Crystal; Symmetry; Case; Functional; Lowest zone-centre optic mode frequency (negative when imaginary) [cm⁻¹]
WMoSe4; Pmmn, No. 59; +1% uniaxial strain along [010]; r2SCAN+D3(BJ)-ATM; 20.07
Mg2ZnO3; I4/mmm; -; rigid-ion Morse (force field); 168.8
AlBNP; P-6m2, No. 187; -; r2SCAN+D3(BJ)+SOC; -29.95
WVN2; P4/mmm, No. 123; -; MACE-MPA-0 (machine-learned potential); -155.2
WB4; Immm; -0.75% biaxial strain in the (001) plane; MACE-MPA-0 (machine-learned potential); 239.1
HfTiN2; P4/mmm; -; vdW-DF-cx; 200.0
MgZn3O4; P3m1, No. 156; -0.5% biaxial strain in the (0001) plane; DFT (PBE); 73.44
WC-type MoN; P-6m2; +3% biaxial strain in the (0001) plane; DFT (PBEsol); 449.3